Calculated properties

SnMg$_2$GeN$_4$ (space group Pc)
functional: mBJ
average electron effective mass: 0.29 m_e

PdSb$_2$ (space group Pa$\bar{3}$)
functional: DFT (r2SCAN)
remark: without LO-TO splitting
highest phonon wavenumber at q = 0 (without LO–TO splitting): 189 cm⁻¹